MgCd3Te4 in Amm2; r2SCAN+rVV10; bulk/shear modulus ratio: 3.10; longitudinal elastic wave velocity (v_l): 3.35 km s⁻¹; v_t: 1.59 km s⁻¹; mean sound velocity v_m: 1.79 km s⁻¹; Θ_D: 164 K; κ_min: 0.34 W/m·K